## V3B8 (Fmmm)
r2SCAN results
theoretical density: 4.39 g cm⁻³
energy relative to competing phases: 66 meV per atom
cohesion energy: 6.34 eV atom⁻¹
electronic density of states at the Fermi level N(EF): 0.27 per eV per atom

## SrLu3AlSiO9 (P21/c)
r2SCAN results
theoretical density: 6.71 g cm⁻³
energy relative to competing phases: 36 meV per atom
cohesion energy: 6.79 eV atom⁻¹

## Mg2CoH6 (P63mc)
r2SCAN results
theoretical density: 2.86 g cm⁻³
energy relative to competing phases: 69 meV per atom
cohesion energy: 2.66 eV atom⁻¹
electronic density of states at the Fermi level N(EF): 0.17 per eV per atom

## Co4Be17Al3 (P-4m2)
r2SCAN results
theoretical density: 3.80 g cm⁻³
energy relative to competing phases: 5 meV per atom
cohesion energy: 4.21 eV atom⁻¹
electronic density of states at the Fermi level N(EF): 0.17 per eV per atom

## TaNbFeOsSb2 (Pmm2)
r2SCAN results
theoretical density: 11.35 g cm⁻³
energy relative to competing phases: 27 meV per atom
cohesion energy: 5.65 eV atom⁻¹

## La2Cu2In (P4/mbm)
r2SCAN results
theoretical density: 7.11 g cm⁻³
energy relative to competing phases: 2 meV per atom
cohesion energy: 3.98 eV atom⁻¹
electronic density of states at the Fermi level N(EF): 0.69 per eV per atom

## RbNaNb2Se4 (P63/mmc)
r2SCAN+rVV10 results
theoretical density: 5.79 g cm⁻³
energy relative to competing phases: 32 meV per atom
cohesion energy: 4.47 eV atom⁻¹

## MgCdSb2 (P21/c)
r2SCAN+rVV10 results
theoretical density: 5.53 g cm⁻³
energy relative to competing phases: 30 meV per atom
cohesion energy: 2.39 eV atom⁻¹

## TbMo5ReSe2S6 (P1)
r2SCAN results
theoretical density: 6.68 g cm⁻³

## CaHf2O5 (P21/c)
r2SCAN results
theoretical density: 8.96 g cm⁻³
energy relative to competing phases: 56 meV per atom
cohesion energy: 7.28 eV atom⁻¹

## Zr3O4 (Amm2)
PBEsol results
theoretical density: 6.93 g cm⁻³
energy relative to competing phases: 81 meV per atom

## Ba2TlBi2 (Immm)
r2SCAN results
theoretical density: 7.46 g cm⁻³
energy relative to competing phases: 54 meV per atom
cohesion energy: 2.98 eV atom⁻¹
electronic density of states at the Fermi level N(EF): 0.30 per eV per atom

## Ca2BeN2 (I4/mmm)
r2SCAN results
theoretical density: 2.70 g cm⁻³
energy relative to competing phases: -38 meV per atom
cohesion energy: 4.66 eV atom⁻¹

## Li2Ca6Sc4O11 (R3m)
r2SCAN results
theoretical density: 3.38 g cm⁻³
energy relative to competing phases: 106 meV per atom
cohesion energy: 5.73 eV atom⁻¹
electronic density of states at the Fermi level N(EF): 0.25 per eV per atom

## TlCu2TaTe4 (C2)
r2SCAN+rVV10 results
theoretical density: 7.12 g cm⁻³
cohesion energy: 3.91 eV atom⁻¹

## SrMn(CO3)2 (R32)
r2SCAN+U results
theoretical density: 3.56 g cm⁻³
energy relative to competing phases: 39 meV per atom